NbTe$_{4}$(110) (P4/mcc)/YOF(0001) (R-3m) interface by r2SCAN+rVV10 with HSE06 band edges (remark: this method failed a lab check: a barrier's change between two metals on one substrate) -> Φ$_{Bn}$ 3.18 eV, Φ$_{Bp}$ 3.48 eV
Nb$_{2}$AlC(10-10) (P6$_{3}$/mmc)/SrTe(100) (Fm-3m) interface by r2SCAN+rVV10 with HSE06 band edges (remark: this method failed a lab check: a barrier's change between two metals on one substrate) -> Φ$_{Bn}$ 0.743 eV, Φ$_{Bp}$ 1.45 eV